Simulation summary

With r2SCAN-D4//ωB97X-D3(BJ), we obtain for the gas-phase dissociative electron attachment e⁻ + Mg(OiPr)2 → Mg(OiPr) + OiPr⁻ (remark: not checked against measurements) an E_th (thermochemical, 0 K) of 2.15 eV.